With RPBE-D3//r2SCAN+rVV10, we obtain for acetic acid adsorbed on AlN(10-10), with one F on each top Al and one H on each top N (coverage 1.08 per nm², intact) (remark: not checked against measurements) an adsorption energy E_ads (negative = exothermic) of -0.71 eV.

Calculations on adsorbed PH3 on a bare monoclinic ZrO2 (001) surface (0.93 intact molecules per nm²) with RPBE-D3//r2SCAN+rVV10 (remark: not checked against measurements; the surface is metastable, as it has a lower form) yield an adsorption energy E_ads (negative = exothermic) of -0.65 eV.

With rev-vdW-DF2, we obtain for NH3 adsorbed on Al/Cu-terminated η2-CuAl(001) (axes b < c < a) (remark: this method missed its lab check) an E_ads (negative if bound) of -1.12 eV.

Calculations on OH adsorbed on bare GaSb(110) (coverage 0.63 per nm², intact) with r2SCAN+rVV10 (remark: this method missed its lab check) yield an adsorption energy E_ads (negative = exothermic) of -2.83 eV.